Computed values

Within PET-OMat-S (machine-learned potential), B4Si4Ge4As3P (P2) is found to have a G_Hill of 73.27 GPa, a polycrystalline Young's modulus (Hill) of 176.7 GPa, a highest zone-center phonon frequency of the computed cell of 722.4 cm^-1, an enthalpy of mixing ΔH_mix from the P-4 end members BSiGeAs and BSiGeP of 4.629 meV per atom, a VRH Poisson's ratio of 0.206 and a Vickers hardness (empirical model) of 11.06 GPa.